{"compound": "the gas-phase dissociative ionization e⁻ + FeMe2 → FeMe⁺ + CH3 + 2 e⁻", "method": "r2SCAN-D4//ωB97X-D3(BJ)", "remark": "not checked against measurements", "thermochemical onset at 0 K [eV]": 9.44}
{"compound": "the gas-phase dissociative electron attachment e⁻ + Nb(NtBu)Cl2 → Nb(NtBu)Cl + Cl⁻", "method": "ωB97M-V//ωB97X-D3(BJ)", "remark": "not checked against measurements", "thermochemical onset at 0 K [eV]": 1.37}
{"compound": "the gas-phase dissociative ionization e⁻ + SnCl2Br → SnClBr⁺ + Cl + 2 e⁻", "method": "r2SCAN-D4//ωB97X-D3(BJ)", "remark": "not checked against measurements", "thermochemical onset at 0 K [eV]": 11.64}
{"compound": "gas-phase dissociative ionization e⁻ + IrCp(CO)(SMe2) → IrCp(SMe2)⁺ + CO + 2 e⁻", "method": "r2SCAN-D4//ωB97X-D3(BJ)", "remark": "not checked against measurements", "thermochemical onset at 0 K [eV]": 9.08}
{"compound": "the gas-phase dissociative ionization e⁻ + Mn(iPr-amd) → Mn + iPr-amd⁺ (rearranged) + 2 e⁻", "system": "iPr-amd: N,N'-diisopropylacetamidinato", "method": "r2SCAN-D4//ωB97X-D3(BJ)", "remark": "not checked against measurements", "thermochemical onset at 0 K [eV]": 8.84}
{"compound": "the gas-phase dissociative electron attachment e⁻ + IrMe → Ir + CH3⁻", "method": "PBE0-D3(BJ)//ωB97X-D3(BJ)", "remark": "not checked against measurements", "thermochemical onset at 0 K [eV]": 2.84}
{"compound": "dissociative electron ionisation of an isolated SOCl2 molecule into SOCl⁺, atomic chlorine and 2 outgoing electrons", "method": "CCSD(T)//ωB97X-D3(BJ)", "remark": "not checked against measurements", "thermochemical onset at 0 K [eV]": 11.59}
{"compound": "dissociative electron ionisation of an isolated TiHCl3 molecule into TiHCl2⁺, atomic chlorine and 2 outgoing electrons", "method": "CCSD(T)//ωB97X-D3(BJ)", "remark": "not checked against measurements; some of this molecule's thresholds have a large triples correction; a ground state's spin is unsure", "thermochemical onset at 0 K [eV]": 12.87}
{"compound": "gas-phase reaction e + TeS → S⁺ + Te + 2e", "method": "r2SCAN-D4//ωB97X-D3(BJ)", "remark": "not checked against measurements", "thermochemical onset at 0 K [eV]": 13.90}
{"compound": "the gas-phase dissociative ionization e⁻ + SiCpF → SiF⁺ + Cp + 2 e⁻", "method": "PBE0-D3(BJ)//ωB97X-D3(BJ)", "remark": "not checked against measurements", "thermochemical onset at 0 K [eV]": 10.83}
{"compound": "gas-phase dissociative ionization e⁻ + SiH3(dmp) → SiH2(dmp)⁺ + H + 2 e⁻", "system": "dmp: 3-dimethylaminopropyl", "method": "ωB97M-V//ωB97X-D3(BJ)", "remark": "not checked against measurements", "thermochemical onset at 0 K [eV]": 7.96}
{"compound": "dissociative electron attachment to gas-phase VO2F yielding F⁻ and VO2", "method": "ωB97M-V//ωB97X-D3(BJ)", "remark": "not checked against measurements; unsure, as CCSD(T) disagrees", "thermochemical onset at 0 K [eV]": 2.19}
{"compound": "dissociative electron attachment to gas-phase GeBr2 yielding Br⁻ and GeBr", "method": "PBE0-D3(BJ)//ωB97X-D3(BJ)", "remark": "not checked against measurements", "thermochemical onset at 0 K [eV]": 0.20}
{"compound": "I⁻ formation from gaseous GaFI by electron-induced ion-pair dissociation, leaving GaF⁺", "method": "CCSD(T)//ωB97X-D3(BJ)", "remark": "not checked against measurements", "thermochemical onset at 0 K [eV]": 8.33}
{"compound": "gas-phase ion-pair formation e⁻ + SnF4(thf) → SnF4⁻ + THF⁺ + e⁻", "system": "thf: tetrahydrofuran", "method": "r2SCAN-D4//ωB97X-D3(BJ)", "remark": "not checked against measurements", "thermochemical onset at 0 K [eV]": 7.47}
{"compound": "gas-phase dissociative electron attachment e⁻ + BBr3(OMe2) → BBr2(OMe2)⁻ (as loosely held pieces) + Br", "method": "B2GP-PLYP-D3(BJ)//ωB97X-D3(BJ)", "remark": "not checked against measurements", "thermochemical onset at 0 K [eV]": 3.04}
{"compound": "gas-phase dissociative ionization e⁻ + Hf(CF3)(OMe)3 → Hf(OMe)3 + CF3⁺ + 2 e⁻", "method": "B2GP-PLYP-D3(BJ)//ωB97X-D3(BJ)", "remark": "not checked against measurements", "thermochemical onset at 0 K [eV]": 12.58}
{"compound": "gas-phase NH2⁺ formation via e⁻ + ZrCl(NH2)2 → ZrCl(NH2) + NH2⁺ + 2e⁻", "method": "ωB97M-V//ωB97X-D3(BJ)", "remark": "not checked against measurements; a ground state's spin is unsure", "thermochemical onset at 0 K [eV]": 15.70}
{"compound": "gas-phase dissociative electron attachment e⁻ + HfF4(PMe3) → HfF4⁻ + PMe3", "method": "r2SCAN-D4//ωB97X-D3(BJ)", "remark": "not checked against measurements", "thermochemical onset at 0 K [eV]": 0.50}
{"compound": "gas-phase dissociative electron attachment e⁻ + Mo(cod)(CO) → Mo(CO)⁻ + cod", "system": "cod: 1,5-cyclooctadiene", "method": "B2GP-PLYP-D3(BJ)//ωB97X-D3(BJ)", "remark": "not checked against measurements; a ground state's spin is unsure", "thermochemical onset at 0 K [eV]": 2.62}
{"compound": "gas-phase dissociative attachment (e + HfF2(NH3) → NH3 + HfF2⁻)", "method": "PBE0-D3(BJ)//ωB97X-D3(BJ)", "remark": "not checked against measurements; the spin-orbit correction may lower a closed shell slightly too much", "thermochemical onset at 0 K [eV]": 0.02}
{"compound": "the gas-phase dissociative electron attachment e⁻ + Se(vinyl)2 → Se(vinyl) + C2H3⁻", "method": "r2SCAN-D4//ωB97X-D3(BJ)", "remark": "not checked against measurements", "thermochemical onset at 0 K [eV]": 2.37}
{"compound": "gas-phase dissociative ionization e⁻ + Y(vinyl)Cl2 → Y(vinyl)Cl + Cl⁺ + 2 e⁻", "method": "PBE0-D3(BJ)//ωB97X-D3(BJ)", "remark": "not checked against measurements", "thermochemical onset at 0 K [eV]": 18.28}
{"compound": "the gas-phase dissociative electron attachment e⁻ + CH2tBu → Me2C=CH2 + CH3⁻", "system": "parent molecule: neopentyl radical", "method": "CCSD(T)//ωB97X-D3(BJ)", "remark": "not checked against measurements", "thermochemical onset at 0 K [eV]": 0.78}